Simulation summary

GGA-PBE gives the (110) face of CsKSnCl₆ in F4̄3m, No. 216 (7.4 Å thin film) a mean NN distance of 2.683 angstrom, a film thickness t from the outermost nuclear positions of 6.829 angstrom and a closest atom–atom distance of 2.450 angstrom.

LDA gives the (100) face of SiGeN₂O in P2₁, No. 4 (19.1 Å thin film) a mean NN distance of 1.677 angstrom, a film thickness t from the outermost nuclear positions of 17.51 angstrom and a closest atom–atom distance of 1.593 angstrom.

GGA-PBE predicts that a (110) film of TaC (tantalum carbide) (thickness of about 10 Å, with substitution of the outermost Ta by Nb) has a mean NN distance of 2.168 angstrom, a thickness d from the bottommost to the topmost atom of 7.928 angstrom and a distance from a substituted site to the nearest host atom in the film of 2.105 angstrom.

r²SCAN gives the (010) face of Ge₂Sb₂Te₅ (GST) in Cm, No. 8 (6.0 Å thin film) a mean NN distance of 2.743 angstrom, a film thickness t from the outermost nuclear positions of 3.483 angstrom and a closest atom–atom distance of 2.695 angstrom.

PBE+D3(BJ) gives a sheet of gamma-indium monoselenide in R3m, No. 160 (3L) a mean NN distance of 2.662 angstrom, a thickness d from the bottommost to the topmost atom of 21.98 angstrom and an average layer spacing d_avg of 8.304 angstrom.

GGA-PBEsol predicts that the (100) face of HfTiAg in I4mm, No. 107 (4.6 Å thin film) has a mean NN distance of 2.736 angstrom, a film thickness t from the outermost nuclear positions of 3.560 angstrom and a closest atom–atom distance of 2.419 angstrom.

GGA-PBE gives the (010) surface of MgHf2O5 in Cmcm (10.3 Å film) a mean NN distance of 1.991 angstrom, a film thickness t from the outermost nuclear positions of 9.684 angstrom and a closest atom–atom distance of 1.885 angstrom.

GGA-PBE gives the (110) face of c-boron nitride (10.3 Å thin film) a mean NN distance of 1.529 angstrom, a film thickness t from the outermost nuclear positions of 8.961 angstrom and a closest atom–atom distance of 1.459 angstrom.

r2SCAN+D3(BJ) gives a sheet of MoReS₄ in Cc, No. 9 (2L) a mean NN distance of 2.376 angstrom, a thickness d from the bottommost to the topmost atom of 9.386 angstrom and an average layer spacing d_avg of 6.161 angstrom.

GGA-PBEsol predicts that the (001) surface of karrooite (MgTi2O5) in Cmcm (10.0 Å film) has a mean NN distance of 1.841 angstrom, a film thickness t from the outermost nuclear positions of 8.954 angstrom and a closest atom–atom distance of 1.679 angstrom.

GGA-PBE gives the (100) surface of LaSbOSe2 in P4/nmm (8.1 Å film) a mean NN distance of 2.483 angstrom, a film thickness t from the outermost nuclear positions of 6.787 angstrom and a closest atom–atom distance of 2.281 angstrom.

LDA predicts that the (11-20) surface of Zr2AlC MAX phase in P63/mmc (6.5 Å film) has a mean NN distance of 2.270 angstrom, a film thickness t from the outermost nuclear positions of 4.838 angstrom and a closest atom–atom distance of 2.122 angstrom.

GGA-PBEsol gives the (110) face of CuAlTe₂ (copper aluminum ditelluride) in I4̄2d, No. 122 (6.4 Å thin film) a mean NN distance of 2.549 angstrom, a film thickness t from the outermost nuclear positions of 4.880 angstrom and a closest atom–atom distance of 2.515 angstrom.

GGA-PBEsol predicts that the (112̄0) face of B₃AlN₄ in P3m1, No. 156 (4.0 Å thin film) has a mean NN distance of 1.523 angstrom, a film thickness t from the outermost nuclear positions of 3.158 angstrom and a closest atom–atom distance of 1.423 angstrom.

GGA-PBEsol predicts that the (112̄0) face of AgAuIn₂O₄ in P6̄m2, No. 187 (8.2 Å thin film) has a mean NN distance of 2.055 angstrom, a film thickness t from the outermost nuclear positions of 6.628 angstrom and a closest atom–atom distance of 2.008 angstrom.

GGA-PBEsol gives the (110) face of TiWCr₂C₂ in P4mm, No. 99 (6.4 Å thin film) (remark: doubtful) a mean NN distance of 1.974 angstrom, a film thickness t from the outermost nuclear positions of 4.568 angstrom and a closest atom–atom distance of 1.901 angstrom.

GGA-PBE predicts that the (0001) surface of α-quartz GeO2 in P3121 (11.5 Å film) has a mean NN distance of 1.771 angstrom, a film thickness t from the outermost nuclear positions of 8.913 angstrom and a closest atom–atom distance of 1.764 angstrom.

GGA-PBEsol predicts that the (100) surface of Cd4ZnS3Se2 in Imm2 (8.2 Å film) has a mean NN distance of 2.430 angstrom, a film thickness t from the outermost nuclear positions of 6.971 angstrom and a closest atom–atom distance of 2.260 angstrom.

GGA-PBE gives the (11-20) surface of γ-MoC in P-6m2 (8.8 Å film) a mean NN distance of 2.129 angstrom, a film thickness t from the outermost nuclear positions of 7.110 angstrom and a closest atom–atom distance of 2.031 angstrom.

GGA-PBEsol predicts that the (112̄0) face of HfMoN₂ in P6̄m2, No. 187 (7.2 Å thin film) has a mean NN distance of 2.037 angstrom, a film thickness t from the outermost nuclear positions of 6.118 angstrom and a closest atom–atom distance of 2.001 angstrom.

GGA-PBEsol predicts that the (110) face of MnCoSn₂ in Fm3̄m, No. 225 (6.7 Å thin film) (remark: not the ground state) has a mean NN distance of 2.676 angstrom, a film thickness t from the outermost nuclear positions of 5.005 angstrom and a closest atom–atom distance of 2.528 angstrom.

GGA-PBEsol gives the (101̄0) face of Ru₃Co₂NiAl₆ in P3̄m1, No. 164 (3.6 Å thin film) a mean NN distance of 2.391 angstrom, a film thickness t from the outermost nuclear positions of 2.877 angstrom and a closest atom–atom distance of 2.314 angstrom.

GGA-PBE gives a (110) film of LiAg₂Ge (thickness of about 9 Å, with substitution of the outermost Ag by Pd) a mean NN distance of 2.622 angstrom, a thickness d from the bottommost to the topmost atom of 6.923 angstrom and a distance from a substituted site to the nearest host atom in the film of 2.529 angstrom.

GGA-PBE gives the (0001) face of RuCo₂ in P3̄m1, No. 164 (6.2 Å thin film) a mean NN distance of 2.542 angstrom, a film thickness t from the outermost nuclear positions of 4.111 angstrom and a closest atom–atom distance of 2.542 angstrom.